Simulation summary

Cu2Ag (space group I4/mmm)
functional: r²SCAN
R at λ = 450 nm: 64 %
R at λ = 550 nm: 73 %
R at λ = 633 nm: 81 %
R at λ = 650 nm: 83 %

monoclinic TlSrMnBr₅ (space group C2/c, #15)
functional: r2SCAN+U+rVV10
average QTAIM atomic volume of Tl: 34.7 Å³
average QTAIM atomic volume of Sr: 19.5 Å³
average QTAIM atomic volume of Mn: 15.3 Å³
average QTAIM atomic volume of Br: 43.0 Å³

monoclinic Sr₃PdZn (space group P2₁/m, #11)
functional: r²SCAN
incompressibility: 22 GPa

trigonal ScMgAu₂Zn₂ (space group P-3m1, #164)
functional: r²SCAN
average Bader charge of Sc: 1.62 e
average Bader charge of Mg: 1.59 e
average Bader charge of Au: -1.61 e
average Bader charge of Zn: 0.00 e